{"formula": "karrooite (magnesium dititanate)", "case": "temperature: 300, mass of: Mg, mass: 112.4", "xc": "Boltzmann equation in the hybrid HSE06, with Mg's mass set to 112.4", "off-diagonal share of the phonon thermal conductivity at room temperature in an HSE06 BTE calculation with the mass of one atomic species changed [%]": 8.27, "four-phonon scattering fraction for heat-carrying phonons at room temperature (BTE, HSE06, one element's mass changed) [%]": 6.0, "median mean free path for heat conduction at room temperature from the phonon Boltzmann equation with HSE06 and a modified mass for one element [nm]": 60.3, "κ_L along a at room temperature (HSE06 BTE, one element's mass changed) [W m-1 K-1]": 8.46, "BTE-calculated LTC along the b axis at room temperature using the HSE06 hybrid functional with one element assigned a different mass [W m-1 K-1]": 7.00, "HSE06 phonon thermal conductivity in the c direction at room temperature from the Boltzmann transport equation with the mass of one atomic species changed [W m-1 K-1]": 7.45}
{"formula": "LiGaO2", "sg": "Pna21", "case": "temperature: 300, mass of: Li, mass: 23.0", "xc": "Boltzmann equation in the hybrid HSE06, with Li's mass set to 23", "off-diagonal share of the phonon thermal conductivity at room temperature in an HSE06 BTE calculation with the mass of one atomic species changed [%]": 2.31, "four-phonon scattering fraction for heat-carrying phonons at room temperature (BTE, HSE06, one element's mass changed) [%]": 4.7, "median mean free path for heat conduction at room temperature from the phonon Boltzmann equation with HSE06 and a modified mass for one element [nm]": 66.4, "κ_L along a at room temperature (HSE06 BTE, one element's mass changed) [W m-1 K-1]": 14.50, "BTE-calculated LTC along the b axis at room temperature using the HSE06 hybrid functional with one element assigned a different mass [W m-1 K-1]": 13.21, "HSE06 phonon thermal conductivity in the c direction at room temperature from the Boltzmann transport equation with the mass of one atomic species changed [W m-1 K-1]": 15.70}
{"formula": "ZnBeSi2N4", "sg": "I-4", "case": "temperature: 300, grain: 20, mass of: Zn, mass: 28.0", "xc": "Boltzmann equation in the hybrid HSE06, with Zn's mass set to 28", "off-diagonal share of the phonon thermal conductivity at room temperature in an HSE06 BTE calculation with the mass of one atomic species changed [%]": 0.15, "four-phonon scattering fraction for heat-carrying phonons at room temperature (BTE, HSE06, one element's mass changed) [%]": 1.9, "median mean free path for heat conduction at room temperature from the phonon Boltzmann equation with HSE06 and a modified mass for one element [nm]": 198.3, "κ_L along a at room temperature (HSE06 BTE, one element's mass changed) [W m-1 K-1]": 73.59, "BTE-calculated LTC along the b axis at room temperature using the HSE06 hybrid functional with one element assigned a different mass [W m-1 K-1]": 73.59, "HSE06 phonon thermal conductivity in the c direction at room temperature from the Boltzmann transport equation with the mass of one atomic species changed [W m-1 K-1]": 90.56}
{"formula": "Ba2HfSnO6", "sg": "Fm-3m", "case": "temperature: 300, mass of: Sn, mass: 47.9", "xc": "Boltzmann equation in the hybrid HSE06, with Sn's mass set to 47.9", "off-diagonal share of the phonon thermal conductivity at room temperature in an HSE06 BTE calculation with the mass of one atomic species changed [%]": 6.26, "four-phonon scattering fraction for heat-carrying phonons at room temperature (BTE, HSE06, one element's mass changed) [%]": 11.6, "median mean free path for heat conduction at room temperature from the phonon Boltzmann equation with HSE06 and a modified mass for one element [nm]": 9.4, "κ_L along a at room temperature (HSE06 BTE, one element's mass changed) [W m-1 K-1]": 8.25, "BTE-calculated LTC along the b axis at room temperature using the HSE06 hybrid functional with one element assigned a different mass [W m-1 K-1]": 8.25, "HSE06 phonon thermal conductivity in the c direction at room temperature from the Boltzmann transport equation with the mass of one atomic species changed [W m-1 K-1]": 8.25}